Computed values

1. In2AlP2As [P3m1], -3% biaxial strain in the (0001) plane: DFT-PBE strain normal to the (0001) plane 1.679 %
2. KLiTa2O6 [R3], +0.75% biaxial strain in the (0001) plane: DFT-PBEsol strain normal to the (0001) plane -0.230 %